First-principles data

[HSE06 hybrid DFT] diamond cubic Si [Fd-3m], Bi on Si's site next to interstitial N, charge +1, spin 1/2, about Cs symmetry, nucleus: Si with 3 Si at 2.34 Å and 1 Bi at 2.71 Å, 6.0 Å from the atom with the most spin (remark: sensitive to the k-mesh; the isotropic part lacks core polarization): eigenvalue of A(²⁹Si) closest to zero = -48.8 MHz, intermediate-magnitude principal value of the ²⁹Si hyperfine tensor = -49.7 MHz, ²⁹Si principal hyperfine coupling constant of largest magnitude = -112 MHz